bare Ru(0001), reaction HfCl4 → HfCl3* + Cl* at a full inhibitor layer of acetone (bound by acetone → C3H5O* + ½ H2; 4.4 per nm²), less one molecule per cell,, 1.57 nm² cell, gas at 10 Pa by transition-state theory on r2SCAN+rVV10 (remark: not checked against measurements; from a constrained structure, not a true saddle; the inhibitors move aside, over an unknown barrier; with estimated vibrations) → log k_b (base 10, backward reaction, s⁻¹) at 250 °C 10.7, log10 of the forward rate per site in s⁻¹ at 250 °C, ignoring the reverse reaction 4.1
amorphous HfO2 with a surface F density of 6.7 nm⁻², reaction F* + Hf(MeCp)2Me(OMe) → Me* + Hf(MeCp)2F(OMe) (Hf(MeCp)2Me(OMe) = methoxo(methyl)bis(methylcyclopentadienyl)hafnium), 1.19 nm² cell, gas at 10 Pa by transition-state theory on r2SCAN+rVV10 (remark: this method missed its lab check on sticking probabilities; a lower path may exist; one patch of a glass that a learned potential made; the slab has a lower form; with estimated vibrations) → log10 of the site-normalised net rate (s⁻¹) at 150 °C, parallel reactions not considered -5.0, log10 of the site-normalised net rate (s⁻¹) at 250 °C, parallel reactions not considered -1.3, log10 of the site-normalised net rate (s⁻¹) at 350 °C, parallel reactions not considered -0.2, log10 of the site-normalised net rate (s⁻¹) at 450 °C, parallel reactions not considered -0.5
bare tungsten(110), reaction [C6H5N]H* + SiH3(NiPr2) → [C6H5N]SiH3* + HNiPr2 (SiH3(NiPr2) = (diisopropylamino)silane) at a full inhibitor layer of aniline (bound by aniline → C6H6N* + ½ H2; 2.7 per nm²), 1.48 nm² cell by r2SCAN+rVV10 (remark: not checked against measurements; an unconfirmed saddle; other bonds change too; the true top may be higher) → transition-state level, with the zero of energy at the separated reactants -1.25 eV, transition-state energy relative to the adsorbed state 0.55 eV
pristine (100) surface of TiN, reaction [C3H7O]* + MoO2Cl2 → Cl* + [C3H7O]MoO2Cl at a full inhibitor layer of isopropanol (bound by iPrOH → C3H7O* + ½ H2; 5.0 per nm²), 1.78 nm² cell by r2SCAN+rVV10 (remark: not checked against measurements; from a constrained structure, not a true saddle; the products lie above the transition state; the top may be a constrained point on the way into the layer) → transition-state level, with the zero of energy at the separated reactants -0.07 eV
bare copper(111), reaction 2 PC6H6O3* → PC6H6O2* + PC6H5O3* + HO* at a full inhibitor layer of phenylphosphonic acid (bound by PhPO3H2 → PC6H6O3* + ½ H2; 4.7 per nm²), 1.48 nm² cell by RPBE//r2SCAN+rVV10 (remark: r2SCAN+rVV10 missed its lab check on layers' densities and losses) → barrier height 3.06 eV
methylated amorphous SiO2 with 2.8 × 10¹⁴ Si-CH3/cm² and 1.4 × 10¹⁴ OH/cm² (SiOCH model), H2 adsorbed on a full inhibitor layer of butyltrihydroxysilane (bound by Si(nBu)(OH)3 → SiC4H11O3* + H*; 2.8 per nm²), 1.45 nm² cell, gas at 10 Pa by transition-state theory on optB88-vdW//r2SCAN+rVV10 (remark: r2SCAN+rVV10 missed its lab check on layers' densities and losses; one patch of a glass that a learned potential made; the slab may have a lower form) → log10 θ_eq of the intact molecule at 250 °C, neglecting reactions -6.9
amorphous Si3N4 with 4.3 F and 4.3 NH per nm², reaction N-H* + RuCp2 → N-Ru(C5H5)* + CpH (RuCp2 = bis(cyclopentadienyl)ruthenium), 1.16 nm² cell, gas at 10 Pa by transition-state theory on rev-vdW-DF2//r2SCAN+rVV10 (remark: this method missed its lab check on sticking probabilities; a higher saddle may lie on the way; its edge-sharing tetrahedra may be unusually reactive; one patch of a glass that a learned potential made; the slab has a lower form) → activation energy for reaction out of the adsorbed state from the Arrhenius equation at 250 °C 2.29 eV, decadic logarithm of the rate coefficient in s⁻¹ for reaction out of the adsorbed state at 250 °C -9.2, log k_b (base 10, backward reaction, s⁻¹) at 250 °C 4.8, log10 of the forward rate per site in s⁻¹ at 250 °C, ignoring the reverse reaction -16.9